First-principles data

Si0.5Ge0.5(100)-(2×1), with one Cl on each dimer atom, Hf atom (bonded to 4 N, and to Cl of the surface) of intact adsorbed Hf(NMe2)4, coverage 0.82 per nm² by r2SCAN ΔSCF on r2SCAN+rVV10 geometries (remark: its lab check passed, but had no case like this; one random arrangement of the alloy; its calibration, in a metal, may not carry over; at best metastable, as a reacted form is lower; less sure for a transition metal in a compound) -> binding energy Eb of the hafnium 4f7/2 level with respect to the vacuum level of the surface without adsorbates (calibrated to one measured line) 21.10 eV
gaseous SnC2H6S in the saturated vapor over solid Sn3(Me)6S3, molecular crystal, space group P43212, 4 formula units per primitive cell by r2SCAN-D4//rev-vdW-DF2 (remark: the same calculation in rev-vdW-DF2 missed its lab check on differences between like compounds; melting and decomposition are ignored; this method overstates metal-organics' vapor pressures, on average over tenfold) -> mol. frac. at temp. where VP is 1 Torr 1.1e-18
CH₃C(CH₂)(CH₃)N on B-precovered Mo(110) (23.2 B/nm²), slab area 1.12 × 10⁻¹⁴ cm² per cell by RPBE//rev-vdW-DF2 (remark: the same calculation in rev-vdW-DF2 missed its lab check on clean surfaces) -> formation energy (gas-phase references: CH₄, NH₃, H₂) 3.50 eV, weakening of adsorption relative to the clean surface (positive if weaker) 0.42 eV
bixbyite In₂O₃, Zn-on-In substitution neighboring interstitial F (Zn_In–Fᵢ), charge -1, spin 1/2, on the In site with 6 O at a mean 2.18 Å, about C1 symmetry, nucleus: O with 1 Zn at 2.01 Å and 2 In at 2.20 to 2.27 Å, with the most spin by HSE -> smallest-magnitude principal value of the ¹⁷O hyperfine tensor 77.1 MHz, principal component of A(¹⁷O) with the second-largest magnitude 78.3 MHz, principal component of A(¹⁷O) with the largest absolute value -313 MHz, core contribution to the ¹⁷O Fermi contact term 113 MHz
adsorbate-free Ir (111) facet, C atom (bonded to H and 2 C, and to Ir of the surface; C-C 1.44 to 1.48 Å, C-surface Ir 2.16 Å) of intact adsorbed Ir(acac)3, 0.63 nm⁻² coverage by RPBE ΔSCF on r2SCAN+rVV10 geometries (remark: its lab check passed, but had no case like this) -> C 1s core-level binding energy (CLBE, Fermi-level reference, aligned to one measured peak) 284.22 eV
ordered Sc₀.₁₂₅Al₀.₈₇₅N (space group No. 8), Cd-on-Al substitution (Cd_Al), ordered alloy, Wyckoff position 2a, coordinated by 4 N at an average distance of 1.91 Å by DD-RSH-CAM -> distance between Cd and its nearest neighbor N in the 0 charge state 2.16 angstrom, Cd displacement from the ideal lattice site, charge state 0 0.15 angstrom, distance between Cd and its nearest neighbor N in the -1 charge state 2.16 angstrom, Cd displacement from the ideal lattice site, charge state -1 0.06 angstrom
V_Al near the interface of coherently strained Al₀.₅Ga₀.₅N on GaN(0001), 4.1 Å into the Al0.5Ga0.5N from interface 1, the Ga face, (0001), of GaN against Al0.5Ga0.5N, at a site bonded to 4 N, Fermi level at the VBM of GaN, against fcc Al by HSE (remark: one site in one model; the defect moves or rebonds away from this site; not converged with the cell's size; a hybrid's energy for a metal is a doubtful reference; not checked against measurements) -> formation energy of the defect with charge q = +4 7.02 eV, formation energy of the defect with charge q = +3 7.08 eV
Ga₂O₃ (amorphous), O atom (bonded to 3 Ga; 3.69 Å from the defect) at an O vacancy holding one H (charge +1; as H on metal; the missing O was bonded to 3 Ga; nearest metals Ga at 1.8 Å, Ga at 2.1 Å, Ga at 2.4 Å, Ga at 3.2 Å and Ga at 3.5 Å) by HSE06 on r2SCAN geometries (remark: such values missed their lab check; a learned potential made the glass) -> ¹⁷O quadrupolar coupling constant C_Q 5.61 MHz
adsorbate-free Al (111) facet, Co atom (in C5H5Co; bonded to 5 C, and to 4 Al of the surface) of the adsorbed product of the step CoCp2 → Co(C5H5)* + C5H5*, 0.91 nm⁻² coverage by RPBE ΔSCF on r2SCAN+rVV10 geometries (remark: its lab check passed, but had no case like this; its calibration, in a metal, may not carry over; the product may have lower forms; less sure for a transition metal in a compound) -> Co 2p3/2 core-level binding energy (CLBE, Fermi-level reference, aligned to one measured peak) 778.52 eV
4H-SiC (space group P63mc), C on Si's site next to a vacancy of Si, on the hexagonal site of Si and the quasi-cubic site of Si, net spin 2 μB at charge -2 and 1 μB at charge -3 by DD-r2SCAN (remark: the spin is unsure; such values missed their lab check) -> E(q = -2, Req of q = -3) − E(q = -2, Req of q = -2) 0.36 eV, SHR in charge state -2, from the geometry of charge state -3 4.8, effective phonon energy ħΩ in charge state -2, along the -2/-3 configuration coordinate 67 meV, E(q = -3, Req of q = -2) − E(q = -3, Req of q = -3) 0.38 eV, SHR in charge state -3, from the geometry of charge state -2 4.9, effective phonon energy ħΩ in charge state -3, along the -2/-3 configuration coordinate 72 meV
Al8SbAs7 (space group F-43m), interstitial Zn, an ordered alloy by r²SCAN (remark: a lower state may be missing) -> unpaired electron number in the q = +2 state 0.0, unpaired electron number in the q = +1 state 1, unpaired electron number in the q = 0 state 0.0
O diffusion along the Σ7 (111) twist grain boundary in fcc Cu by GGA-PBEsol (remark: the same calculation in r2SCAN missed its lab check) -> diffusion activation energy along [32̄1̄], including any defect formation 0.90 eV, diffusion activation energy along [145̄], including any defect formation 0.90 eV, minimum activation energy over directions, referenced to bulk diffusion 0.33 eV, activation enthalpy of s·δ·Dgb relative to volume diffusion, lowest-energy direction -0.48 eV
Lu-doped polar orthorhombic HfO₂ (Pca2₁) with Lu on 6.25% of cation sites and charge-compensating vacancies on 1.56% of O sites, (001) film, equibiaxial strain -2%, one SQS realization, cell contents Hf₃₀Lu₂O₆₃ by r2SCAN+rVV10 -> Lu effective coordination number 6.3, average bond length of Lu 2.196 angstrom, Hf effective coordination number 6.7, average bond length of Hf 2.113 angstrom, O effective coordination number 3.4, average bond length of O 2.115 angstrom
TiN(111) with a mixed O/OH termination (O:OH = 2:1) filling all sites of the next N layer, C atom (in C12H35HfN4; bonded to 3 H and N; one of 4 alike) of reacted Hf(NEtMe)4 (turned into C12H35HfN4 (with H3 from the slab, on O)), 0.62 nm⁻² coverage by r2SCAN+rVV10 (remark: an idealized termination; other products may be lower) -> C–H bond length 1.09 angstrom, C–N bond length 1.49 angstrom, Δz above the uppermost heavy atom of the adsorbate-free surface 2.5 angstrom
amorphous In-Ga oxide (In:Ga = 1:1), O atom (bonded to 3 In and 1 Ga at 1.88 to 2.32 Å), defect-free, quenched sample 7 by r2SCAN with semicore states (remark: such values missed their lab check; a learned potential made the glass) -> ¹⁷O quadrupolar coupling constant C_Q -2.97 MHz
α-cristobalite SiO2(101) with 4.9 single silanols per nm², reaction O-V(NMe2)3* → O-VH(NMe2)2* + MeN=CH2 (β-hydride elimination; following O-H* + V(NMe2)4 → O-V(NMe2)3* + HNMe2; the grafted V is bonded to one O of the surface), 1.63 nm² cell by RPBE//r2SCAN+rVV10 (remark: not checked against measurements; the reference surface isn't in its lowest form) -> energy needed to release the adsorbed product into the gas phase -0.10 eV
wurtzite ZnO (space group No. 186), P-on-O substitution (P_O) by DD-RSH-CAM (remark: the host's gap may be too wide; this method missed its lab check) -> (5+/3+) charge transition level above the VBM 2.53 eV, (5+/3+) charge transition level below the CBM 1.41 eV, (3+/0) charge transition level above the VBM 2.74 eV, (3+/0) charge transition level below the CBM 1.20 eV
Ca on Ga's site with added H near the interface of Si3N4 on the polar faces of GaN, at a depth of 3.0 Å in GaN, measured from interface 1 between its Ga face (0001) and Si₃N₄ by r²SCAN (remark: one site in one model; its depth differs with its charge; not checked against measurements) -> passivation reaction energy relative to H₂ molecules, with the Fermi level at GaN midgap (negative if exothermic) -1.25 eV
ordered Hf₀.₅Zr₀.₅O₂ (space group No. 7), F-on-O substitution neighboring a Sc-on-Hf substitution (F_O–Sc_Hf), polar orthorhombic phase, Hf and Zr in alternate (001) planes, charge +1, spin 1/2, on the O site with 2 Hf and 1 Zr at a mean 2.11 Å, about C1 symmetry, nucleus: O with 2 Zr at 2.03 to 2.27 Å and 1 Hf at 2.12 Å, 2.56 Å from the atom with the most spin by r2SCAN on HSE06 geometries (remark: a lower, rearranged state exists) -> ¹⁷O nuclear quadrupole coupling e²Qq/h 2.03 MHz, spin-up minus spin-down electron count in the atom's Voronoi cell 0.125 electrons
reaction Si3H8* → SiH3SiH2SiH2* + H* on Si-terminated MnP-type RhSi(011) (axes b < a < c) precovered with 4.4 PF3 per nm², slab area 1.58 × 10⁻¹⁴ cm² per cell by r2SCAN+rVV10//rev-vdW-DF2 (remark: the same calculation in rev-vdW-DF2 missed its lab check on clean surfaces' barriers; the saddle has no imaginary mode on a rigid slab; the clean surface was searched harder than the layer; it binds differently on the clean surface; the top lies below the separated reactants or products) -> ΔΔE_TS (covered − clean, each vs. gas phase) 0.84 eV
SiO₂ on (001) silicon (model 2), O atom (bonded to 2 Si at 1.64 to 1.65 Å with an angle of 163°; 3.8 Å from the defect's centre; 2.4 Å into the amorphous SiO2 from the other interface) at interstitial H (charge +1; 5.4 Å into the amorphous SiO2 from the interface) in a stack by HSE06 ΔSCF (remark: atoms' shifts narrowly missed their lab check; one small model of the interface) -> change in the same atom's O 1s binding energy on introducing the defect 0.63 eV
W(110)-(2×1) with 0.5 ML of O in threefold hollow sites, Zn atom (in C2H5Zn; bonded to C, and to 3 W of the surface) of the adsorbed product of the step ZnEt2 → ZnEt* + Et*, 0.88 nm⁻² coverage by r2SCAN ΔSCF on r2SCAN+rVV10 geometries (remark: not checked against measurements; the product may have lower forms) -> work-function-corrected Zn 2p3/2 core-level shift relative to Zn bonded to 2 C in gaseous ZnEt2 (adsorbate-free surface Φ added) -1.96 eV, initial-state part of the Zn 2p3/2 shift (relative to Zn bonded to 2 C in gaseous ZnEt2, after adding the adsorbate-free surface's work function) 1.12 eV, final-state (screening) part of the Zn 2p3/2 shift (relative to Zn bonded to 2 C in gaseous ZnEt2, after adding the adsorbate-free surface's work function) -3.08 eV
the reaction SiHBr* → SiBr* + H* on Si-terminated Mo5Si3(110) by r2SCAN+rVV10//rev-vdW-DF2 (remark: not checked against measurements) -> ΔE_rxn (species adsorbed separately) -0.29 eV
amorphous In-Ga oxide (In:Ga = 2:1), O atom (bonded to 3 In and 1 Ga at 2.00 to 2.22 Å), defect-free, quenched sample 5 by r2SCAN with semicore states (remark: such values missed their lab check; a learned potential made the glass) -> ¹⁷O quadrupolar coupling constant C_Q -2.04 MHz